Computed values

Crystal & Method & Shortest Sc-N distance (centre to ligand) [Å] & Longest Sc-N distance (centre to ligand) [Å] & Intrinsic atomic orbital charge on the central Sc [e] & Bader charge on the central Sc [e] & Distance between the two central atoms [Å] \\
\hline
gaseous [Sc(NMe2)3]2 & PBE0-D3(BJ) & 1.998 & 2.214 & 1.27 & 1.97 & 3.194 \\